Computed values

zinc-blende Ge0.5Si0.5 (space group No. 216) was studied in r²SCAN's bands and phonons, by Fröhlich's formula, where its Fröhlich coupling constant α of the more strongly coupled carrier (r2SCAN phonons) equals 0.0.